Simulation summary

1. Co2NiSi6 in P-3m1: PBE electronic density of states near the Fermi level (within about 0.4 eV) 0.246 states/eV per atom
2. SiAl7 in P4/mmm, neutral Al vacancy (site 1 of 3), 32-atom cell: PBE electronic density of states near the Fermi level (within about 0.4 eV) 0.396 states/eV per atom
3. TiTaAlC in P-3m1, Si_Al center, 1 in 8: PBEsol electronic density of states near the Fermi level (within about 0.4 eV) 0.313 states/eV per atom
4. ZrTiSe2Te2 in P2/m, under -0.8% of biaxial strain in the (001) plane (on the ordered crystal's own axes): LDA electronic density of states near the Fermi level (within about 0.4 eV) 0.358 states/eV per atom
5. Zr2WMoAl12 in Pmmm: PBE electronic density of states near the Fermi level (within about 0.4 eV) 0.341 states/eV per atom
6. HFeSe2 in Pnnm, under +0.8% of biaxial strain in the (001) plane (on the ordered crystal's own axes): PBE (remark: doubtful: the average over energy may be far from the value at the Fermi level itself, and can even change the other way) electronic density of states near the Fermi level (within about 0.4 eV) 0.572 states/eV per atom, spin polarization near EF -14.70 %
7. IrRh4Al5 in P4/m, Hg_Al center (next to 8 Rh), 1 in 15: PBE electronic density of states near the Fermi level (within about 0.4 eV) 0.250 states/eV per atom
8. ordered TiSi0.5Ge0.5 in Pmmm: PBEsol electronic density of states near the Fermi level (within about 0.4 eV) 0.628 states/eV per atom
9. ordered PtS0.5Se1.5 in P3m1: r²SCAN electronic density of states near the Fermi level (within about 0.4 eV) 0.192 states/eV per atom
10. L10 MnGa in P4/mmm, neutral Ga_Mn center, 32-atom cell: vdW-DF-C09 electronic density of states near the Fermi level (within about 0.4 eV) 0.539 states/eV per atom, spin polarization near EF -29.13 %, total spin moment per cell 34.95 μB, maximum spin magnetic moment on a single atom 2.603 μB
11. δ-MoN in P63mc, S substituting for N (site 2 of 2), 1 in 16: rev-vdW-DF2 electronic density of states near the Fermi level (within about 0.4 eV) 0.432 states/eV per atom
12. 1T-titanium diselenide: vdW-DF-C09 electronic density of states near the Fermi level (within about 0.4 eV) 0.303 states/eV per atom
13. MgAl2 in Cmcm: revTPSS electronic density of states near the Fermi level (within about 0.4 eV) 0.419 states/eV per atom
14. PdNi3Si4 in Pm, neutral Si_Ni center (site 3 of 3), 32-atom cell: PBEsol electronic density of states near the Fermi level (within about 0.4 eV) 0.326 states/eV per atom
15. CuGaTe2 (copper gallium telluride) in R3m, Pb_Cu center, 1 in 7: PBE electronic density of states near the Fermi level (within about 0.4 eV) 0.264 states/eV per atom
16. KIr4O8 in I4/m, F substituting for O (site 2 of 2), 12.5% F: SCAN electronic density of states near the Fermi level (within about 0.4 eV) 0.418 states/eV per atom